Computed values

Calculations on a freestanding sheet of MoSSe (two layers, turned 180°, S over a hollow) with GLLB-SC yield a theoretical minimum vertical band gap of 1.352 eV.
With LDA, we obtain for MoWSi2C4 (space group P3m1) (2 + 2 superlattice) an E_f of 0.29 eV/atom.
Calculations on a freestanding sheet of ZrSeTe with MACE-MPA-0 (machine-learned potential) (remark: doubtful: it includes the strain energy of another functional's geometry) yield an E_f of -1.03 eV/atom.
With GGA-PBE, we obtain for HfZrCN (space group P3m1) (3 + 3 superlattice) an average volume per atom of 12.4 Å3/atom.
With GGA-PBEsol, we obtain for HfZrTiSnO8 (space group P2) (1 + 1 superlattice) an average volume per atom of 13.3 Å3/atom.
Calculations on MoB2 (space group P63/mmc) with PET-MAD-S 1.6 (machine-learned potential) yield an E_f of -0.46 eV/atom. As measured, MoB2 (phase not stated) has a formation enthalpy of -23 kcal/mol (298 K).
With rev-vdW-DF2, we obtain for a freestanding sheet of LuTlPI (two layers, turned 180°, Tl over I) (remark: doubtful) an ionisation energy of 5.51 eV.
Calculations on a freestanding sheet of Sb2SeTe2 (two layers, turned 180°, Se over Sb) with PBE+D3 yield a theoretical minimum vertical band gap of 0.504 eV.